formula	space group	system	functional	result
CaAcGaO4	I4mm, no. 107	-	PBEsol	minimum optical phonon frequency ω_min at the Γ point (imaginary modes negative) 76.92 cm⁻¹; mean electronic dielectric constant ε∞ 4.449; static refractive index n(0) averaged over directions 2.109; optical anisotropy Δn (ne − no) 0.014
VTe2	P63mc	-	rVV10	minimum optical phonon frequency ω_min at the Γ point (imaginary modes negative) 22.70 cm⁻¹
SnIn2Se2Te2	R3m, no. 160	-	rVV10	minimum optical phonon frequency ω_min at the Γ point (imaginary modes negative) 28.21 cm⁻¹
Ru3Al	Fm-3m	-	r²SCAN	minimum optical phonon frequency ω_min at the Γ point (imaginary modes negative) 167.0 cm⁻¹
CaTlO6Br	P312, no. 149	-	GAM	minimum optical phonon frequency ω_min at the Γ point (imaginary modes negative) 47.23 cm⁻¹
HfTiN2S	I4mm	-1% biaxial strain in the (001) plane	r²SCAN	minimum optical phonon frequency ω_min at the Γ point (imaginary modes negative) 55.06 cm⁻¹
ordered Mg0.5Zn0.5S	I-42d, no. 122	at 3 GPa	r²SCAN	minimum optical phonon frequency ω_min at the Γ point (imaginary modes negative) 98.76 cm⁻¹; mean electronic dielectric constant ε∞ 4.524; static refractive index n(0) averaged over directions 2.127; optical anisotropy Δn (ne − no) 0.015
BaMgAlSn2	I-4m2, no. 119	+0.75% shear strain between [001] and [100]	PET-MAD-S 1.6 (machine-learned potential)	minimum optical phonon frequency ω_min at the Γ point (imaginary modes negative) 47.00 cm⁻¹
Cs2PbBr4	C2/m, no. 12	+1% biaxial strain in the (010) plane	r²SCAN	minimum optical phonon frequency ω_min at the Γ point (imaginary modes negative) 34.85 cm⁻¹; mean electronic dielectric constant ε∞ 3.321; static refractive index n(0) averaged over directions 1.822
magnetite (Fe3O4)	-	at 5 GPa	r²SCAN	minimum optical phonon frequency ω_min at the Γ point (imaginary modes negative) 134.7 cm⁻¹
LiVCoAl	F-43m, no. 216	-1.2% biaxial strain in the (001) plane	PET-OMat-S (machine-learned potential)	minimum optical phonon frequency ω_min at the Γ point (imaginary modes negative) 233.7 cm⁻¹
V3N	P6322, no. 182	-	r²SCAN	minimum optical phonon frequency ω_min at the Γ point (imaginary modes negative) 69.75 cm⁻¹